Simulation summary

the (010) Al₄WTi surface in Amm2, No. 38 (film thickness 9.6 Å) was studied in PBE, where its average nearest-neighbour interatomic distance equals 2.692 Å, its separation of the film's two opposite outermost atomic planes equals 8.066 Å and its minimum nearest-neighbour distance equals 2.562 Å.
the (112̄0) Si₂CGe surface in P3m1, No. 156 (film thickness 5.2 Å) was studied in PBE, where its E_vac − E_F equals 4.60 eV.
Within PBEsol, Al₂Mg in P3̄m1, No. 164 is found to have a cell length a of 2.961 Å, a unit-cell edge length c of 7.149 Å, a D_calc of 2.395 g/cm^3, an average nearest-neighbour interatomic distance of 2.870 Å and a minimum nearest-neighbour distance of 2.825 Å.
Ag₃LiCl₄ in Pm3̄m, No. 221 was studied in PW91, where its energy of mixing ΔE_mix (reference states: LiCl and AgCl, both in space group Fm3̄m) equals 19.80 meV/atom.
CrSn2 in P6222 was studied in PBEsol, where its density of states N(E) averaged over approximately E_F ± 0.2 eV equals 0.703 states/eV per atom, its spin polarization near E_F equals 14.12 % and its max. atomic spin moment m_s equals 2.495 μB.
Within PBEsol, the (112̄0) AlIn₂NSb₂ surface in P3m1, No. 156 (film thickness 8.3 Å) is found to have an average nearest-neighbour interatomic distance of 2.345 Å, a separation of the film's two opposite outermost atomic planes of 7.609 Å and a minimum nearest-neighbour distance of 1.803 Å.
Within PBE+D3(BJ), GaInSe₂ in R3m, No. 160 is found to have an atomic volume of 26.7 Å3/atom.
Within optB88-vdW, As_Se (next to 3 Hf) in a sheet of VHf₃Se₈ (As doping level: 4.17%) is found to have a density of states N(E) averaged over approximately E_F ± 0.4 eV of 0.372 states/eV per atom, a spin polarization near E_F of 59.93 %, a net magnetic moment of the simulation cell (spin only) of 3.08 μB and a max. atomic spin moment m_s of 1.285 μB.